hydroxylated monoclinic HfO2(-111), with 2.3 terminal OH and 2.3 bridging OH per nm², after replacing 3.1 OH per nm² by Br, surface unit cell of 1.31 nm² by r2SCAN+rVV10 -> shift of the vacuum level from the unmodified surface (against the potential deep in the slab) 0.74 eV
reconstructed fluorinated rutile TiO2(110) surface with terminal and bridging F, after adsorption of 5.2 HF/nm², surface unit cell of 1.15 nm² by rev-vdW-DF2//r2SCAN+rVV10 (remark: a rebuilt layer, which a real surface needn't reach; sensitive to the slab's thickness) -> shift of the vacuum level from the unmodified surface (against the potential deep in the slab) -0.06 eV
Si(100)-(2×1):H (one H on each dimer atom) with 3.4 H per nm² replaced by I, surface unit cell of 1.18 nm² by HSE06//r2SCAN+rVV10 (remark: r2SCAN+rVV10 missed its lab check on level shifts) -> shift of the vacuum level from the unmodified surface (against the potential deep in the slab) 0.57 eV
β-phase Si3N4(0001) with 6.0 nm⁻² NH2 and 6.0 nm⁻² NH, with 0.7 nm⁻² NH2 exchanged for F, surface unit cell of 1.50 nm² by HSE06//r2SCAN+rVV10 -> shift of the vacuum level from the unmodified surface (against the potential deep in the slab) 0.19 eV